a-InGaZnO4, O atom (neighbours Ga at 1.91 Å (which has 4 O), Zn at 1.93 Å (4 O), Zn at 2.13 Å (4 O), In at 2.18 Å (3 O); 2.52 Å from the defect) at an O vacancy (charge 0; the missing O was bonded to 3 In and 1 Zn; nearest metals In at 1.3 Å, In at 2.1 Å, Zn at 2.2 Å, In at 2.9 Å and Ga at 3.0 Å), 1 eV broadening, energy scale calibrated to ZnO's measured peak | r2SCAN with a full core hole (remark: not checked against measurements; a learned potential made the glass) | peak cross-section of the O K-edge absorption (1st of 3 peaks): 0.82 Mb | peak cross-section of the O K-edge absorption (2nd of 3 peaks): 1.06 Mb | peak cross-section of the O K-edge absorption (3rd of 3 peaks): 1.12 Mb